When Hg4CdTe5 [P3m1] is calculated with r2SCAN+rVV10, the B_0 is 43 GPa.

When a neutral vacancy on the Fe sublattice in tetragonal Fe₅Ir₄ [I4/mmm] (μ_Fe at the Fe-rich limit) is calculated with r²SCAN, the energy of formation is 1.58 eV.

When Mg2ZnSeS2 [Cmc21] is calculated with HSE, the computed lowest direct bandgap is 3.81 eV and the computed band-gap energy (incl. SOC) is 3.74 eV.

We ran HSE06+MBD-FI (on r2SCAN+rVV10's structures) on o'-diphosphorus pentoxide [Pnma] (scheme: MBD-FI, parts: layers) and found that its exfoliation energy E_exf from HSE06 with the MBD-FI dispersion correction is 33.2 meV Å⁻².